With PBEsol, we obtain for monolayer SnTe (SnS type) (ε_zigzag = -2%, armchair axis fixed, relaxed from a polar configuration) (remark: not checked against measurements; it has no polar well) a lattice constant along the armchair axis of 4.473 Å, a lattice constant along the zigzag axis of 4.384 Å, a thickness between its outer atomic planes of 3.18 Å, a polar displacement of the metals along the armchair axis of 0.001 Å, a 2D stress along the armchair axis (positive if tensile) of -0.58 N/m and a 2D stress along the zigzag axis (positive if tensile) of -1.03 N/m.
With LDA, we obtain for monolayer GeSe (SnS type) (ε_zigzag = +4%, armchair axis fixed, relaxed from a polar configuration) (remark: not checked against measurements; another form is lower than the polar one) a lattice constant along the armchair axis of 4.026 Å, a lattice constant along the zigzag axis of 4.069 Å, a thickness between its outer atomic planes of 2.59 Å, a polar displacement of the metals along the armchair axis of 0.262 Å, an in-plane 2D polarization of 268 pC/m and an effective charge of a metal atom over its polar displacement of 5.2 e.
With PBEsol, we obtain for monolayer SnSe (SnS type) (+2% armchair strain, transverse lattice parameter fixed, optimized from a polar starting geometry) (remark: not checked against measurements) a lattice constant along the armchair axis of 4.321 Å, a lattice constant along the zigzag axis of 4.237 Å, a thickness between its outer atomic planes of 2.69 Å, a polar displacement of the metals along the armchair axis of 0.159 Å, an in-plane 2D polarization of 152 pC/m and an effective charge of a metal atom over its polar displacement of 5.5 e.
With PBEsol, we obtain for a single layer of SnS-type SnS (ε_zigzag = -2%, armchair axis fixed, relaxed from a polar configuration) (remark: not checked against measurements) a lattice constant along the armchair axis of 4.088 Å, a lattice constant along the zigzag axis of 3.964 Å, a thickness between its outer atomic planes of 2.91 Å, a polar displacement of the metals along the armchair axis of 0.136 Å, an in-plane 2D polarization of 135 pC/m and an effective charge of a metal atom over its polar displacement of 5.0 e.
With LDA, we obtain for monolayer GeS (SnS type) (ε_zigzag = +4%, armchair axis fixed, relaxed from a polar configuration) (remark: not checked against measurements) a lattice constant along the armchair axis of 3.965 Å, a lattice constant along the zigzag axis of 3.864 Å, a thickness between its outer atomic planes of 2.39 Å, a polar displacement of the metals along the armchair axis of 0.341 Å, an in-plane 2D polarization of 328 pC/m and an effective charge of a metal atom over its polar displacement of 4.6 e.